## Nb$_8$Ir (I4/mmm, tetragonal), (100)-oriented surface, film 9.7 angstroms in thickness
HSE06 hybrid DFT results
E$_{vac}$ − E$_F$: 3.65 eV

## rock-salt strontium sulfide, (110)-oriented surface, film 10.6 angstroms in thickness
rVV10 results
ionisation energy: 4.18 eV

## Tl2RuCl2Br4 (C2/m), (001) facet, film thickness 5.8 Å
BLYP+SOC results
E$_{vac}$ − E$_F$: 5.67 eV

## In5N2PAs2 (Imm2), (100) surface, 3.9 Å film
r2SCAN meta-GGA results
ionisation energy: 5.51 eV

## Au$_6$CuIn$_2$ (P4$_2$/mnm, tetragonal), (001)-oriented surface, film 6.0 angstroms in thickness
r2SCAN meta-GGA results
remark: doubtful
density of states within about 0.2 eV of the Fermi energy: 0.347 states/eV per atom

## BaPdNiZn (R3m, rhombohedral)
optB88-vdW results
density of states within about 0.4 eV of the Fermi energy: 0.569 states/eV per atom

## Zr5Pb3Se (P63/mcm), P substituting for Se, 1 in 4
HSE06 hybrid DFT results
density of states within about 0.4 eV of the Fermi energy: 0.367 states/eV per atom

## Mg$_2$Au$_9$ (P-1, triclinic), neutral gold vacancy (VAu) (site 2 of 5), 33-atom supercell
HSE12s results
density of states within about 0.4 eV of the Fermi energy: 0.233 states/eV per atom

## Sc4PdNi2Zn (R-3m)
PET-OMat-S (machine-learned potential) results
polycrystalline shear modulus in the Voigt-Reuss-Hill approximation: 32.98 GPa
modulus of elasticity (Hill average): 88.96 GPa
C11: 149.4 GPa
C12: 75.35 GPa
C13: 68.73 GPa
C33: 156.4 GPa

## Li2SrAsH (Cmcm)
DFT (PBEsol) results
remark: without LO-TO splitting
ω$_{max}$(Γ): 1053 cm⁻¹

## WMoSeTe3, sheet
HISS results
remark: doubtful
E$_{vac}$ − E$_{CBM}$: 3.94 eV

## Sr$_2$ScCuO$_6$ (Fm-3m, cubic)
SevenNet-0 (machine-learned potential) results
mean atomic volume: 12.6 A^3/atom